Simulation summary

GGA-PBEsol predicts that IrCdRbI<sub>3</sub>BrCl<sub>2</sub> [P1, triclinic] has a V/N of 35.0 Å³ per atom.
HSEsol predicts that AgCo<sub>3</sub>C [Pm-3m, cubic] (remark: doubtful) has a polycrystalline longitudinal sound velocity of 6.029 km s⁻¹, a polycrystalline transverse sound velocity of 3.360 km s⁻¹ and a Debye characteristic temperature from elastic data of 495.8 K.
r2SCAN+SOC predicts that TiNbSi [I4mm] has an average DOS within approximately ±0.2 eV of the Fermi level of 0.822 states/eV per atom and a Fermi velocity averaged over the Fermi surface of 2.835 10⁵ m/s.
GGA-PBEsol gives RbO2Cl [Cmcm] (+1.8% shear strain between [001] and [100]) an average electronic part of the relative permittivity of 2.601 and a directionally averaged long-wavelength refractive index of 1.613.
WC predicts that MgIn2Se4 [I-42m] (-0.8% biaxial strain in the (110) plane) (remark: without LO-TO splitting) has a top zone-centre optical mode of 289 cm⁻¹.
PET-MAD-S 1.6 (machine-learned potential) gives HfZr2N [Immm] a B<sub>0</sub> of 109 GPa.
HSE gives AgCuSrSiSSe<sub>3</sub> [P1, triclinic] a calculated band gap of 1.67 eV.
GGA-PBEsol gives TlRbTeSe<sub>4</sub> [Cm, monoclinic] a polycrystalline transverse sound velocity of 1.334 km s⁻¹ and a Debye characteristic temperature from elastic data of 143.4 K.